Relaxed structures from a DFT study of an O vacancy near the interface of SiO2 on 4H-SiC(1-100)

They can include metastable forms and reference structures, such as a clean host or a free molecule. Learned potentials proposed many of the starting structures, and made any amorphous part.

A periodic cell (C80H4O68Si112), relaxed in HSE06:
264
Lattice="12.3112 0 0 0 10.0772 0 -0.1149 0.7693 25.09" pbc="T T T"
Si 7.64 5.164 0.194
Si 4.543 5.277 0.182
C 7.783 7.07 0.209
C 4.631 7.192 0.156
H 3.057 10.029 0.191
Si 1.496 5.294 0.332
C 1.511 7.184 0.259
Si 10.765 5.143 0.373
C 10.76 7.035 0.383
Si 3.044 2.785 1.133
C 9.166 4.54 1.145
C 6.091 4.576 1.062
Si 3.08 7.761 1.141
Si 6.185 7.769 1.065
Si 0.001 2.648 1.179
Si 6.114 2.691 1.155
Si 9.202 2.695 1.246
C 0.006 4.535 1.193
C 3.053 4.678 1.197
Si 9.232 7.754 1.215
Si 12.299 7.759 1.199
C 3.063 9.629 1.214
C 12.253 9.638 1.216
C 6.187 9.653 1.179
C 9.21 9.651 1.202
Si 4.612 0.202 2.038
C 1.548 2.087 2.045
C 4.567 2.101 2.016
Si 1.519 0.193 2.058
Si 7.682 0.188 2.108
Si 10.741 0.185 2.115
C 7.65 2.085 2.084
C 10.76 2.08 2.089
Si 6.126 5.216 2.884
Si 9.194 5.211 2.929
C 3.073 7.138 2.93
C 6.165 7.116 2.864
Si -0.012 5.201 2.963
Si 3.062 5.251 2.96
C -0.009 7.101 2.957
C 9.223 7.107 2.963
Si 1.53 2.706 3.827
Si 4.586 2.709 3.808
Si 7.667 2.706 3.842
Si 10.757 2.703 3.848
C 4.602 4.6 3.816
C 7.658 4.594 3.813
C 10.742 4.591 3.828
Si 1.531 7.746 3.835
Si 7.679 7.734 3.823
Si 10.764 7.731 3.849
Si 4.621 7.752 3.794
C 1.517 9.634 3.835
C 4.612 9.64 3.817
C 1.528 4.596 3.853
C 7.683 9.623 3.861
C 10.752 9.62 3.869
Si -0.015 0.184 4.733
Si 3.064 0.184 4.71
Si 6.139 0.187 4.72
Si 9.218 0.181 4.745
C -0.014 2.081 4.719
C 3.06 2.08 4.709
C 6.127 2.08 4.701
C 9.214 2.079 4.727
Si 1.519 5.226 5.626
Si 4.602 5.227 5.592
Si 7.671 5.226 5.595
Si 10.748 5.225 5.606
C 1.526 7.12 5.617
C 4.612 7.123 5.582
C 7.68 7.118 5.6
C 10.76 7.115 5.62
Si -0.023 2.707 6.491
Si 3.055 2.705 6.479
Si 6.136 2.704 6.467
Si 9.22 2.706 6.499
C 3.066 4.596 6.503
C 6.132 4.592 6.474
C 9.215 4.595 6.49
C 12.28 4.596 6.505
Si -0.017 7.742 6.51
Si 3.073 7.741 6.492
Si 6.145 7.745 6.482
Si 9.22 7.743 6.498
C -0.017 9.63 6.505
C 3.06 9.63 6.488
C 6.143 9.632 6.491
C 9.224 9.632 6.512
C 4.601 2.077 7.334
C 1.508 2.079 7.362
C 7.675 2.08 7.36
C 10.761 2.088 7.401
Si 1.52 10.261 7.381
Si 4.601 10.259 7.364
Si 7.683 10.264 7.379
Si 10.763 10.267 7.4
Si 6.133 5.225 8.242
Si 3.065 5.223 8.289
Si 9.217 5.229 8.269
Si 12.27 5.226 8.288
C -0.024 7.118 8.294
C 3.074 7.117 8.28
C 6.154 7.117 8.252
C 9.222 7.121 8.273
Si 1.496 2.696 9.128
Si 4.604 2.704 9.085
Si 7.674 2.709 9.128
C 7.665 4.596 9.106
C 4.607 9.616 9.131
Si 10.761 2.714 9.189
C 1.499 4.587 9.152
C 4.619 4.594 9.174
C 10.735 4.605 9.217
Si 1.525 7.742 9.162
Si 4.634 7.732 9.155
Si 7.686 7.749 9.155
Si 10.744 7.749 9.185
C 1.513 9.628 9.16
C 7.692 9.635 9.151
C 10.767 9.638 9.176
C 3.062 2.045 9.911
C 6.12 2.071 9.963
C 9.205 2.084 10.026
Si 3.07 10.225 10.016
Si 6.14 10.264 10.001
Si 9.229 10.278 10.049
C -0.006 2.095 10.106
Si -0.014 10.268 10.083
Si 1.49 5.234 10.916
Si 7.655 5.235 10.854
C 1.53 7.124 10.942
C 4.679 7.114 10.944
C 7.694 7.135 10.936
Si 4.657 5.221 10.986
Si 10.72 5.257 11.023
C 10.726 7.15 10.99
Si 3.042 2.699 11.605
Si 6.077 2.679 11.715
C 3.039 4.588 11.74
Si 9.216 2.688 11.8
C 9.122 4.568 11.799
Si 3.121 7.695 11.788
Si -0.021 7.758 11.816
Si 6.196 7.805 11.841
C 3.081 9.567 11.803
C 6.15 9.678 11.768
C 9.235 9.701 11.836
Si -0.007 2.75 11.918
C -0.039 4.647 11.92
C 6.212 4.552 11.866
Si 9.193 7.825 11.859
C -0.011 9.622 11.874
C 1.619 2.051 12.642
C 4.521 2.091 12.584
C 7.61 2.125 12.642
C 10.745 2.086 12.713
Si 1.567 10.223 12.687
Si 4.6 10.279 12.654
Si 7.662 10.335 12.671
Si 10.781 10.291 12.793
O 8.692 4.942 13.152
O 3.288 6.925 13.246
O 12.24 7.096 13.324
Si 2.989 5.333 13.444
Si 7.151 4.451 13.541
O 6.434 7.498 13.466
O 9.019 7.565 13.485
Si 0.083 5.491 13.607
H 10.685 2.473 13.739
O 2.122 2.526 13.923
O 7.315 2.835 13.88
Si 3.761 2.777 14.109
H 4.638 9.833 14.061
O 1.563 5.239 14.185
O 1.674 9.712 14.22
O 7.643 9.723 14.182
O 4.004 4.4 14.31
Si 7.717 8.098 14.324
O 10.882 9.83 14.367
O 11.383 5.048 14.782
O 6.643 5.106 14.897
O 4.172 2.093 15.484
Si 1.487 9.056 15.695
O 2.465 7.731 15.83
O 7.789 7.819 15.91
Si 11.38 9.378 15.865
Si 11.254 4.611 16.333
O 4.9 6.44 16.317
O 11.021 3.012 16.408
Si 5.987 5.222 16.373
O 10.174 8.545 16.573
Si 3.798 7.534 16.769
O 2.1 10.126 16.781
O 11.524 0.558 16.872
Si 4.115 2.865 16.906
O 5.387 3.837 16.965
O 9.945 5.303 16.951
O 4.44 9.04 16.962
O 2.861 3.88 17.053
O 0.324 4.913 17.172
Si 8.683 8.324 17.202
O 7.227 5.432 17.356
Si 11.684 2.003 17.485
Si 3.46 10.164 17.673
O 0.905 2.429 17.753
Si 1.464 3.944 17.843
O 4.06 1.583 17.902
O 7.935 9.618 17.907
Si 8.701 5.513 17.968
O 3.229 7.09 18.222
O 8.795 7.117 18.312
O 11.002 2.153 18.933
O 8.796 4.336 19.095
O 3.16 9.588 19.159
O 1.784 4.366 19.367
Si 3.339 8.02 19.543
Si 8.065 10.186 19.459
O 9.629 9.793 19.649
O 7.896 1.765 19.756
O 4.827 7.792 20.113
Si 8.526 3.245 20.292
O 11.74 8.205 20.375
O 7.033 9.296 20.4
Si 11.261 2.192 20.532
O 2.116 7.622 20.497
Si 10.7 9.399 20.779
Si 1.199 4.364 20.875
O 0.177 3.122 21.005
Si 6.116 8.079 21.037
O 11.53 0.687 21.075
O 9.881 2.828 21.079
O 0.402 5.768 21.072
Si 0.642 7.37 21.093
O 6.927 6.685 21.245
O 7.766 4.19 21.417
O 2.426 4.157 21.95
O 9.704 8.975 21.969
Si 7.793 5.65 22.16
O 9.232 6.43 22.352
O 5.492 8.386 22.492
O 0.647 7.908 22.602
Si 9.382 7.886 23.083
O 2.953 8.986 23.143
Si 2.745 4.513 23.5
Si 4.496 8.94 23.615
O 7.321 5.471 23.717
Si 1.427 8.802 23.672
O 0.781 10.309 23.713
O 4.096 5.42 23.764
O 4.989 10.499 23.76
O 7.666 0.9 23.887
O 10.509 0.868 23.922
O 1.466 5.425 23.925
O 8.011 8.237 23.925
H 10.7 5.498 24.052
O 10.653 8.105 24.069
Si 11.997 1.039 24.591
Si 6.192 1.119 24.578
Si 9.086 1.206 24.629
O 2.867 3.269 24.576
O -0.08 2.655 24.791
O 5.978 2.725 24.768
O 9.097 2.826 24.838

A periodic cell (C160H8O137Si224), relaxed in HSE06:
529
Lattice="12.3112 10.0772 0 -12.3112 10.0772 0 -0.1149 0.7693 25.09" pbc="T T T"
Si -4.68 5.168 0.196
Si 4.533 5.278 0.184
C -4.537 7.073 0.21
C 7.772 7.07 0.205
C -7.69 7.194 0.154
C 4.616 7.191 0.164
H -9.264 10.031 0.187
H 3.046 10.027 0.187
Si -4.681 15.241 0.191
Si 4.535 15.356 0.179
C 1.501 17.262 0.248
Si 1.486 5.293 0.331
C 1.499 7.183 0.259
Si 1.487 15.372 0.325
Si -1.555 5.145 0.371
C -1.561 7.036 0.384
Si -1.557 15.221 0.366
C -1.562 17.113 0.375
Si 3.034 2.785 1.133
C -3.153 4.541 1.142
Si -9.242 7.762 1.135
Si -6.136 7.771 1.062
Si 3.067 7.761 1.143
Si 6.174 7.769 1.064
Si 6.104 12.768 1.149
Si 3.034 12.863 1.128
C -3.154 14.618 1.14
C -6.23 14.654 1.06
C 6.081 14.653 1.06
Si -0.008 2.649 1.175
Si -3.118 2.696 1.242
C -0.003 4.535 1.19
C 3.042 4.678 1.196
Si -3.089 7.756 1.213
Si -0.023 7.76 1.199
Si 9.222 7.755 1.208
C -9.258 9.63 1.21
C -0.069 9.638 1.212
C 3.053 9.629 1.211
C -6.135 9.655 1.175
C -3.111 9.652 1.199
C 6.177 9.653 1.175
C 9.201 9.652 1.197
Si -0.009 12.726 1.173
Si -6.207 12.769 1.152
Si -3.119 12.773 1.242
C -0.003 14.613 1.186
C 3.043 14.757 1.192
Si -0.023 17.837 1.191
C -0.067 19.715 1.21
C 1.538 2.087 2.041
Si -7.71 10.28 2.034
Si 4.602 10.28 2.033
C -7.753 12.179 2.014
C 1.538 12.165 2.039
C 4.557 12.179 2.01
C -1.561 2.08 2.084
Si -10.802 10.271 2.053
Si -4.639 10.267 2.104
Si -1.581 10.263 2.111
Si 1.508 10.271 2.053
Si 7.673 10.266 2.102
Si 10.731 10.262 2.109
C -4.671 12.163 2.08
C -1.561 12.158 2.084
C 7.64 12.162 2.078
Si -6.195 5.217 2.881
Si -3.125 5.211 2.926
Si 6.117 5.217 2.881
C -6.155 7.116 2.86
C 3.062 7.138 2.929
C 6.156 7.116 2.862
Si -3.126 15.289 2.924
C -0.019 17.178 2.95
C 3.062 17.216 2.924
Si -0.022 5.201 2.96
Si 3.053 5.251 2.958
C -3.097 7.107 2.961
C -0.019 7.101 2.956
Si -0.022 15.278 2.956
Si 3.052 15.329 2.955
C -3.097 17.184 2.958
Si -1.564 2.703 3.843
Si 1.52 2.706 3.823
C -4.662 4.594 3.808
C -1.578 4.591 3.824
C 1.518 4.596 3.85
C 4.593 4.6 3.812
Si -4.642 7.735 3.819
Si -1.557 7.732 3.846
Si 1.521 7.747 3.832
Si 7.67 7.735 3.819
Si -7.7 7.752 3.788
Si 4.611 7.752 3.79
C -10.804 9.634 3.83
C -7.709 9.641 3.813
C 1.507 9.635 3.83
C 4.603 9.641 3.812
Si -7.734 12.787 3.804
Si -4.654 12.784 3.837
Si -1.564 12.781 3.842
Si 1.52 12.784 3.821
Si 4.576 12.787 3.802
Si 7.657 12.783 3.836
C -4.662 14.671 3.808
C -1.578 14.669 3.822
C 1.518 14.674 3.847
C 4.592 14.678 3.81
Si -1.557 17.809 3.843
Si 1.52 17.824 3.829
C -4.637 9.623 3.857
C -1.569 9.621 3.864
C 7.675 9.623 3.856
C 10.743 9.62 3.863
Si -0.025 0.184 4.728
C -0.023 2.081 4.714
Si -9.257 10.261 4.704
Si -6.181 10.264 4.714
Si -3.102 10.259 4.74
Si -0.024 10.262 4.728
Si 3.055 10.262 4.704
Si 6.13 10.264 4.714
Si 9.209 10.259 4.74
C -9.261 12.157 4.704
C -6.194 12.158 4.695
C -3.106 12.157 4.722
C -0.023 12.159 4.713
C 3.05 12.158 4.703
C 6.117 12.158 4.694
C 9.205 12.156 4.721
Si -4.649 5.226 5.59
Si -1.571 5.225 5.601
Si 1.51 5.226 5.622
Si 4.593 5.227 5.587
C -7.709 7.124 5.575
C -4.64 7.118 5.595
C -1.56 7.115 5.616
C 1.517 7.12 5.613
C 4.603 7.124 5.577
C 7.671 7.118 5.594
Si -4.649 15.304 5.59
Si -1.571 15.303 5.6
Si 1.51 15.304 5.62
Si 4.592 15.304 5.586
C -1.561 17.193 5.614
C 1.516 17.198 5.612
Si -0.032 2.707 6.485
C -3.105 4.595 6.484
C -0.04 4.596 6.5
C 3.057 4.596 6.497
Si -6.175 7.745 6.476
Si -3.101 7.743 6.493
Si -0.026 7.742 6.505
Si 3.063 7.742 6.486
Si 6.137 7.745 6.477
C -9.26 9.63 6.483
C -6.176 9.632 6.484
C -3.095 9.632 6.507
C -0.027 9.63 6.5
C 3.051 9.631 6.481
C 6.134 9.633 6.484
C 9.216 9.632 6.507
Si -9.265 12.782 6.473
Si -6.184 12.781 6.461
Si -3.1 12.783 6.494
Si -0.032 12.784 6.485
Si 3.046 12.783 6.472
Si 6.127 12.781 6.46
Si 9.211 12.783 6.493
C -6.187 14.669 6.467
C -3.104 14.673 6.484
C -0.04 14.674 6.499
C 3.056 14.673 6.497
C 6.123 14.669 6.467
Si -3.101 17.82 6.493
Si -0.028 17.819 6.505
Si 3.063 17.819 6.485
C -0.027 19.707 6.5
C -7.72 12.155 7.327
C 4.591 12.155 7.326
C -1.559 2.088 7.395
C 1.499 2.079 7.356
Si -10.802 10.262 7.375
Si -7.719 10.26 7.356
Si -4.637 10.264 7.372
Si -1.557 10.267 7.395
Si 1.511 10.262 7.375
Si 4.591 10.26 7.356
Si 7.674 10.264 7.372
Si 10.754 10.266 7.396
C -4.645 12.158 7.354
C -1.559 12.166 7.395
C 1.499 12.156 7.356
C 7.666 12.157 7.352
C -6.165 7.117 8.244
C 6.145 7.117 8.246
Si -6.187 15.302 8.234
Si 6.124 15.302 8.235
Si -3.102 5.229 8.263
Si -0.049 5.226 8.282
Si 3.057 5.223 8.282
C -3.098 7.121 8.268
C -0.033 7.118 8.289
C 3.064 7.117 8.272
Si -3.102 15.306 8.263
Si -0.05 15.303 8.281
Si 3.056 15.3 8.283
C -3.099 17.199 8.268
C -0.037 17.196 8.289
C 3.065 17.195 8.273
Si 1.488 2.697 9.123
C -4.654 4.596 9.097
C 1.491 4.588 9.146
Si -7.685 7.732 9.145
Si -4.634 7.749 9.148
Si 4.623 7.732 9.144
C -7.711 9.615 9.122
C -4.627 9.634 9.143
C 4.596 9.616 9.122
C 7.682 9.635 9.143
Si -7.715 12.782 9.078
Si -4.646 12.786 9.121
Si 1.487 12.774 9.123
Si 4.594 12.782 9.077
Si 7.665 12.786 9.119
C -4.654 14.673 9.096
C 1.49 14.665 9.146
Si -1.558 2.713 9.182
C -1.584 4.605 9.21
C 4.611 4.594 9.166
Si -1.576 7.749 9.179
Si 1.517 7.743 9.155
Si 7.676 7.749 9.15
C -10.808 9.629 9.154
C -1.553 9.638 9.17
C 1.504 9.629 9.154
C 10.758 9.638 9.174
Si -1.559 12.791 9.183
C -1.584 14.683 9.21
C 4.61 14.672 9.167
Si -1.58 17.825 9.183
Si 1.514 17.82 9.152
C -9.257 12.123 9.904
C 3.053 12.123 9.905
Si -9.249 10.226 10.005
Si 3.06 10.226 10.01
Si -6.179 10.263 9.992
Si -3.091 10.278 10.041
Si 6.13 10.266 9.99
Si 9.218 10.275 10.043
C -6.199 12.147 9.956
C 6.111 12.149 9.953
C -3.114 12.16 10.018
C 9.197 12.158 10.015
C -0.013 2.096 10.101
Si -0.022 10.269 10.077
C -0.014 12.173 10.101
Si -0.022 20.346 10.082
Si -4.663 5.236 10.844
Si -4.664 15.312 10.843
Si 1.484 5.235 10.911
C -7.639 7.114 10.932
C -4.625 7.135 10.929
C 1.522 7.125 10.935
C 4.665 7.114 10.931
C 7.68 7.135 10.933
Si 1.48 15.311 10.912
C 1.518 17.202 10.929
Si 4.649 5.221 10.975
Si -1.596 5.257 11.014
C -1.592 7.15 10.984
Si -1.598 15.334 11.017
Si 4.649 15.298 10.979
C -1.603 17.228 10.99
Si -9.275 12.776 11.599
Si 3.033 12.777 11.599
C 3.035 4.587 11.732
Si -6.242 12.754 11.707
Si 6.068 12.756 11.704
C 3.031 14.665 11.734
C -3.193 4.567 11.784
Si 3.112 7.696 11.781
Si -6.123 7.803 11.835
Si -0.028 7.76 11.808
Si 6.176 7.808 11.825
C -9.235 9.567 11.786
C 3.072 9.568 11.797
C -6.168 9.677 11.76
C -3.085 9.7 11.829
C 6.137 9.681 11.754
C 9.223 9.698 11.832
Si -3.103 12.764 11.792
Si 9.209 12.765 11.786
C -3.195 14.643 11.785
Si -0.033 17.836 11.806
Si 3.112 17.773 11.768
Si -0.013 2.751 11.913
C -0.045 4.648 11.915
Si -3.126 7.824 11.851
C -0.019 9.624 11.867
Si -0.015 12.828 11.914
C -6.106 14.628 11.852
C 6.207 14.629 11.856
C -0.048 14.724 11.919
Si -3.139 17.899 11.87
C -0.019 19.701 11.88
C 1.613 2.052 12.638
Si -7.717 10.277 12.641
Si 4.591 10.283 12.646
C 1.612 12.129 12.639
C -7.797 12.166 12.578
C -4.709 12.202 12.635
C 4.513 12.172 12.577
C 7.603 12.2 12.625
C -1.575 2.09 12.702
Si -10.741 10.223 12.679
Si 1.559 10.223 12.683
Si -4.657 10.334 12.666
Si 7.648 10.335 12.66
C -1.575 12.162 12.708
Si -1.539 10.289 12.786
Si 10.763 10.296 12.786
O -3.619 4.937 13.139
O -3.624 15.025 13.136
O 3.284 6.923 13.238
O 3.277 17.002 13.22
O -0.073 7.1 13.316
O -0.085 17.171 13.304
Si 2.988 5.33 13.436
Si 2.978 15.414 13.437
O -5.885 7.496 13.461
O 6.383 7.51 13.452
O -3.299 7.562 13.477
Si -5.165 14.532 13.52
Si 7.153 14.519 13.523
O -3.345 17.652 13.502
Si 0.083 5.496 13.601
Si 0.072 15.576 13.608
H -1.64 2.478 13.727
H -1.637 12.552 13.732
O 2.117 2.526 13.919
O 2.117 12.608 13.917
O -5.003 12.919 13.871
O 7.314 12.905 13.866
H -7.679 9.828 14.047
H 4.631 9.837 14.053
Si -8.555 12.848 14.107
Si 3.756 12.863 14.104
O 1.563 5.238 14.175
O -10.58 9.729 14.213
O -4.676 9.72 14.176
O 1.668 9.71 14.215
O 7.607 9.734 14.175
O 1.555 15.327 14.183
O 4 4.394 14.305
Si -4.599 8.094 14.319
Si 7.651 8.109 14.326
O 3.996 14.487 14.306
O -1.441 9.82 14.357
O 10.828 9.852 14.364
O -0.918 5.066 14.79
O -0.937 15.143 14.789
O -5.663 5.09 14.881
O -5.678 15.211 14.861
O -8.136 12.156 15.478
O 4.173 12.177 15.476
Si 1.479 9.057 15.693
O 2.793 17.832 15.733
Si 1.76 19.086 15.655
O 2.452 7.728 15.831
O -4.519 7.814 15.905
O 7.637 7.84 15.92
Si -0.941 9.388 15.86
O 0.236 18.602 15.94
Si -1.125 19.488 15.886
Si -0.995 4.631 16.344
O 4.891 6.429 16.317
Si -1.044 14.734 16.35
Si -6.314 15.304 16.344
O -1.274 3.041 16.418
O -7.239 6.431 16.431
O -1.314 13.14 16.435
Si 6.082 15.24 16.391
O -2.141 8.557 16.584
O -2.364 18.752 16.577
O -10.035 10.1 16.748
Si -8.323 7.545 16.819
Si 3.789 7.525 16.767
O 2.098 10.126 16.776
O -0.801 10.671 16.832
O 11.516 10.661 16.835
Si -8.145 12.927 16.901
Si 4.134 12.935 16.906
O -6.883 13.904 16.925
O -2.242 5.362 17.032
O 4.434 9.03 16.957
O 5.429 13.878 16.974
O -2.324 15.461 16.998
O 2.911 3.85 17.081
O 0.406 4.905 17.149
O -7.687 9.043 17.079
O 2.895 13.965 17.067
Si -3.634 8.327 17.202
Si 8.504 8.359 17.228
O 0.356 15.012 17.16
O -4.945 5.299 17.313
O -5.058 15.491 17.307
Si -0.619 2.012 17.48
Si -0.629 12.105 17.472
O 0.923 2.409 17.742
Si -8.723 10.161 17.71
Si 3.458 10.158 17.667
O 0.91 12.522 17.718
Si 1.504 3.916 17.848
Si 1.482 14.031 17.832
O -4.382 9.621 17.904
O 4.068 11.649 17.894
O -8.143 11.663 17.919
Si -3.526 5.51 18.001
O 7.778 9.64 17.964
Si -3.613 15.616 17.97
O 3.228 7.083 18.224
O 3.259 17.2 18.207
O -3.54 7.121 18.317
O -3.616 17.224 18.32
O -1.298 2.156 18.931
O -1.29 12.226 18.931
O -3.44 4.353 19.148
O -3.521 14.431 19.091
O -9.11 9.609 19.184
O 3.153 9.584 19.152
O 1.796 4.336 19.377
O 1.785 14.438 19.365
Si -8.973 8.03 19.548
Si 3.333 8.018 19.543
Si -4.253 10.19 19.456
Si 8.009 10.207 19.502
O -2.689 9.793 19.649
O 9.579 9.797 19.638
O -4.417 11.848 19.748
O 7.874 11.865 19.788
O -7.498 7.774 20.143
O 4.82 7.797 20.119
Si -3.786 13.33 20.283
Si 8.54 13.329 20.32
O -0.58 8.199 20.376
O -5.289 9.3 20.394
O -0.612 18.264 20.358
Si -1.047 2.179 20.532
O 2.108 7.62 20.494
O 7.007 9.319 20.471
Si -1.048 12.269 20.53
O 2.084 17.712 20.457
Si -1.617 9.398 20.778
Si -1.645 19.467 20.756
Si 1.199 4.351 20.878
Si 1.197 14.442 20.87
O 0.178 3.106 21.014
Si -6.197 8.082 21.044
O 11.521 10.741 21.049
O 0.177 13.197 21.01
O -2.424 2.801 21.1
O 0.401 5.757 21.062
Si 0.635 7.362 21.09
Si 6.098 8.075 21.061
O -0.786 10.763 21.075
O -2.429 12.911 21.066
O 0.396 15.845 21.063
Si 0.618 17.449 21.072
O -5.38 6.691 21.249
O 6.917 6.683 21.247
O -4.548 14.267 21.413
O 7.771 14.271 21.435
O 2.424 14.238 21.945
O 2.423 4.15 21.955
O -2.614 8.977 21.969
O 9.682 8.976 21.959
Si -4.517 5.657 22.168
Si -4.525 15.725 22.158
O -3.087 16.507 22.349
O -3.077 6.432 22.36
O 5.467 8.35 22.516
O -6.81 8.395 22.503
O 0.64 7.895 22.6
O 0.637 17.995 22.579
Si -2.931 7.891 23.086
O -9.365 8.98 23.132
O 2.938 8.989 23.147
Si -2.941 17.965 23.077
Si 2.739 4.511 23.503
Si 2.739 14.592 23.495
Si -7.823 8.942 23.614
Si 4.478 8.935 23.625
O -4.998 5.477 23.72
Si 1.412 8.798 23.671
O -11.536 10.31 23.706
O 0.764 10.303 23.707
O -4.997 15.544 23.715
Si 1.418 18.879 23.658
O 4.089 5.42 23.766
O -7.34 10.505 23.761
O 4.983 10.492 23.754
O 4.09 15.5 23.761
O 1.458 5.423 23.924
O -4.302 8.24 23.928
O 8 8.237 23.921
O -1.816 10.947 23.918
O 10.501 10.946 23.916
O -4.659 10.978 23.884
O 7.657 10.978 23.882
O 1.458 15.504 23.918
H -1.619 5.501 24.05
H -1.622 15.575 24.045
O -1.66 8.11 24.07
O -1.668 18.184 24.06
Si -0.322 1.04 24.585
O 2.86 3.267 24.578
Si -0.328 11.115 24.587
Si -6.132 11.199 24.575
Si 6.183 11.194 24.573
Si -3.238 11.284 24.625
Si 9.079 11.285 24.623
O 2.858 13.348 24.571
O -0.088 2.656 24.787
O -0.09 12.731 24.786
O -6.344 12.805 24.765
O 5.967 12.801 24.763
O -3.226 12.904 24.833
O 9.089 12.904 24.833
